Simulation summary

At the HSE06-D3(BJ)//r²SCAN+rVV10 level, the reaction Hf* + 4 F* + 3 Zn(C2H5)2(g) → Hf vacancy + HfF(C2H5)3(g) + 3 ZnF(C2H5)(g) at a top Hf atom (originally bonded to 6 F) on (-111) facet of HfF₄ (surface unit cell of 1.78 nm²) (remark: r2SCAN+rVV10 missed its lab check on which materials etch) shows an overall reaction energy per atom removed of 6.28 eV.